{"compound": "a-InZnO (In:Zn = 2:1)", "system": "O atom (bonded to 3 In; 3.90 Å from the defect) at an O vacancy holding two H (charge 0; as two H on metals; the missing O was bonded to 3 In and 1 Zn; nearest metals In at 2.0 Å, In at 2.1 Å, In at 2.4 Å, Zn at 2.7 Å and In at 3.3 Å)", "method": "HSE06 on r2SCAN geometries", "remark": "such values missed their lab check; a learned potential made the glass", "electric quadrupole coupling constant C_Q of the O-17 nucleus [MHz]": 4.09}
{"compound": "a-GaZnO (Ga:Zn = 5:1)", "system": "O atom (bonded to 2 Ga and 1 Zn; 2.46 Å from the defect) at interstitial H (charge -1; as H on metal; nearest metals Ga at 1.5 Å, Zn at 2.1 Å, Ga at 2.5 Å, Ga at 2.8 Å and Ga at 2.9 Å)", "method": "r²SCAN", "remark": "such values missed their lab check; a learned potential made the glass; usually not the lowest form at this charge", "electric quadrupole coupling constant C_Q of the O-17 nucleus [MHz]": 5.39, "quadrupolar asymmetry parameter ηQ": 0.28}
{"compound": "non-crystalline Ga2O3", "system": "O atom (bonded to 3 Ga; 2.96 Å from the defect) at an O vacancy holding two H (charge +2; as one H on metal and a hydroxyl; the missing O was bonded to 3 Ga; nearest metals Ga at 1.8 Å, Ga at 1.8 Å, Ga at 2.3 Å, Ga at 2.9 Å and Ga at 3.3 Å)", "method": "LAK on r2SCAN geometries", "remark": "such values missed their lab check; a learned potential made the glass", "electric quadrupole coupling constant C_Q of the O-17 nucleus [MHz]": 6.07}
{"compound": "a-GaZnO (Ga:Zn = 2:1)", "system": "O atom (bonded to 2 Ga and 1 Zn; 2.95 Å from the defect) at an O vacancy holding one H (charge +1; as H on metal; the missing O was bonded to 3 Ga; nearest metals Ga at 1.8 Å, Ga at 1.9 Å, Ga at 2.9 Å, Ga at 3.5 Å and Zn at 3.5 Å)", "method": "r²SCAN", "remark": "such values missed their lab check; a learned potential made the glass", "electric quadrupole coupling constant C_Q of the O-17 nucleus [MHz]": 5.98, "quadrupolar asymmetry parameter ηQ": 0.10}
{"compound": "amorphous Ga-Zn oxide (Ga:Zn = 1:1)", "system": "O atom (bonded to 2 Ga and 2 Zn at 1.85 to 2.09 Å), defect-free, quenched sample 4", "method": "r2SCAN with semicore states", "remark": "such values missed their lab check; a learned potential made the glass", "electric quadrupole coupling constant C_Q of the O-17 nucleus [MHz]": -3.10}
{"compound": "a-InGaO (In:Ga = 1:2)", "system": "O atom (bonded to 1 In and 2 Ga at 1.82 to 2.18 Å), melt-quench model no. 8, without defects", "method": "r2SCAN with semicore states", "remark": "such values missed their lab check; a learned potential made the glass", "electric quadrupole coupling constant C_Q of the O-17 nucleus [MHz]": 6.08}
{"compound": "a-In–Ga–Zn–O with cation ratio In:Ga:Zn = 3:1:1", "system": "O atom (bonded to 2 In, 1 Ga and 1 Zn at 1.89 to 2.39 Å), melt-quench model no. 5, without defects", "method": "LAK on r2SCAN geometries", "remark": "such values missed their lab check; a learned potential made the glass", "electric quadrupole coupling constant C_Q of the O-17 nucleus [MHz]": 4.17}
{"compound": "amorphous In-Ga-Zn oxide (In:Ga:Zn = 2:3:1)", "system": "O atom (bonded to 1 In, 2 Ga and 1 Zn; 3.92 Å from the defect) at interstitial H (charge -1; as a hydroxyl; nearest metals Zn at 2.2 Å, In at 2.4 Å, In at 2.6 Å, In at 2.8 Å and Ga at 3.3 Å)", "method": "HSE06 on r2SCAN geometries", "remark": "such values missed their lab check; a learned potential made the glass; metals trap two of the electrons, and in HSE06 such forms are almost never as stable as charge +1", "electric quadrupole coupling constant C_Q of the O-17 nucleus [MHz]": 2.56}
{"compound": "a-In–Ga–Zn–O with cation ratio In:Ga:Zn = 1:3:2", "system": "O atom (of a hydroxyl; neighbours Zn at 2.01 Å (which has 4 O), In at 2.21 Å (5 O), Zn at 2.23 Å (4 O); H at 0.971 Å; 0.97 Å from the defect) at interstitial H (charge +1; as a hydroxyl; nearest metals Zn at 2.4 Å, In at 2.5 Å, Zn at 2.6 Å, Ga at 2.8 Å and Zn at 3.5 Å)", "method": "HSE06 on r2SCAN geometries", "remark": "such values missed their lab check; a learned potential made the glass", "electric quadrupole coupling constant C_Q of the O-17 nucleus [MHz]": -5.64, "quadrupolar asymmetry parameter ηQ": 0.13}
{"compound": "a-InZnO (In:Zn = 1:2)", "system": "O atom (bonded to 1 In and 3 Zn; 3.19 Å from the defect) at an O vacancy holding one H (charge -1; as H on metal; the missing O was bonded to 4 Zn; nearest metals Zn at 1.7 Å, Zn at 1.7 Å, Zn at 1.9 Å, Zn at 2.3 Å and Zn at 3.2 Å)", "method": "r²SCAN", "remark": "such values missed their lab check; a learned potential made the glass; it may ionize in a larger cell; metals trap two of the electrons, and in HSE06 such forms are almost never as stable as charge +1", "electric quadrupole coupling constant C_Q of the O-17 nucleus [MHz]": -1.85, "quadrupolar asymmetry parameter ηQ": 0.30}
{"compound": "a-GaZnO (Ga:Zn = 1:2)", "system": "O atom (bonded to 2 Ga and 1 Zn; to 2 Ga and 2 Zn without the defect; 3.12 Å from the defect) at interstitial H (charge -1; as H on metal; nearest metals Ga at 1.5 Å, Ga at 2.6 Å, Zn at 2.9 Å, Zn at 3.0 Å and Ga at 3.1 Å)", "method": "LAK on r2SCAN geometries", "remark": "such values missed their lab check; a learned potential made the glass; usually not the lowest form at this charge; includes a lasting rearrangement of the glass", "electric quadrupole coupling constant C_Q of the O-17 nucleus [MHz]": 6.30}
{"compound": "non-crystalline In2O3", "system": "O atom (bonded to 3 In; 1.76 Å from the defect) at interstitial H (charge -1; as a hydroxyl; nearest metals In at 2.4 Å, In at 2.6 Å, In at 2.6 Å, In at 2.9 Å and In at 2.9 Å)", "method": "HSE06 on r2SCAN geometries", "remark": "such values missed their lab check; a learned potential made the glass; it may ionize in a larger cell; metals trap two of the electrons, and in HSE06 such forms are almost never as stable as charge +1; includes a lasting rearrangement of the glass", "electric quadrupole coupling constant C_Q of the O-17 nucleus [MHz]": 5.39}
{"compound": "a-In–Ga–Zn–O with cation ratio In:Ga:Zn = 2:1:3", "system": "O atom (bonded to 2 In, 1 Ga and 1 Zn; 3.44 Å from the defect) at interstitial H (charge +1; as a hydroxyl; nearest metals In at 2.5 Å, In at 2.6 Å, Ga at 2.6 Å, Zn at 2.7 Å and In at 2.7 Å)", "method": "LAK on r2SCAN geometries", "remark": "such values missed their lab check; a learned potential made the glass", "electric quadrupole coupling constant C_Q of the O-17 nucleus [MHz]": 2.54}
{"compound": "a-In–Ga–Zn–O with cation ratio In:Ga:Zn = 1:2:1", "system": "O atom (bonded to 1 In, 1 Ga and 1 Zn; 3.78 Å from the defect) at an O vacancy holding one H (charge +1; as H on metal; the missing O was bonded to 1 In and 2 Ga; nearest metals Ga at 1.7 Å, In at 2.7 Å, Ga at 2.9 Å, Ga at 3.0 Å and Zn at 3.1 Å)", "method": "r²SCAN", "remark": "such values missed their lab check; a learned potential made the glass", "electric quadrupole coupling constant C_Q of the O-17 nucleus [MHz]": -4.91, "quadrupolar asymmetry parameter ηQ": 0.65}
{"compound": "amorphous In-Ga-Zn oxide (In:Ga:Zn = 1:4:1)", "system": "O atom (bonded to 1 In and 2 Ga; 3.63 Å from the defect) at an O vacancy holding one H (charge -1; as H on metal; the missing O was bonded to 1 In and 3 Ga; nearest metals Ga at 1.8 Å, Ga at 2.0 Å, In at 2.5 Å, Ga at 2.5 Å and Ga at 3.1 Å)", "method": "HSE06 on r2SCAN geometries", "remark": "such values missed their lab check; a learned potential made the glass; metals trap two of the electrons, and in HSE06 such forms are almost never as stable as charge +1", "electric quadrupole coupling constant C_Q of the O-17 nucleus [MHz]": -5.95}
{"compound": "a-InZnO (In:Zn = 1:3)", "system": "O atom (bonded to 4 Zn at 1.93 to 2.07 Å), melt-quench model no. 7, without defects", "method": "LAK on r2SCAN geometries", "remark": "such values missed their lab check; a learned potential made the glass", "electric quadrupole coupling constant C_Q of the O-17 nucleus [MHz]": -1.35}